First-principles data

Crystal; Space group; System; Functional; Result
InAlPSb; Pmm2; at 3 GPa; r2SCAN; "maximum first-shell bond length around antimony 2.733 angstrom; change in cell volume -4.316 %"
In2AlGaP2Sb2; Cm, No. 8; (010) biaxial strain, ε = -2.4%; HSE06; "maximum first-shell bond length around antimony 2.786 angstrom; strain perpendicular to the (010) plane 1.602 %"
In3GaAs3Sb; Pm; +0.75% uniaxial strain along [001]; r2SCAN; "maximum first-shell bond length around antimony 2.775 angstrom; mean lateral strain ε_lat -0.202 %"
Sc4AsSb2Bi; P2/m, No. 10; (001) biaxial strain, ε = -2.4%; r2SCAN; "maximum first-shell bond length around antimony 2.976 angstrom; strain perpendicular to the (001) plane 2.238 %"